Simulation summary

When AlB2-type ZrB2(11-20) is calculated with r2SCAN, the surface energy γ is 3.58 J/m^2.

We ran PBEsol on the (100) surface of FeB2 in Pnma (no spin) and found that its surface energy γ is 3.17 J/m^2.

We ran r2SCAN+rVV10 on the (11-23) surface of NaZn4Sb3 in P63/mmc and found that its surface energy γ is 0.54 J/m^2.

We ran r2SCAN+rVV10 on As3TeSe2 in P-3m1 and found that its mean atomic volume is 24.2 A^3/atom.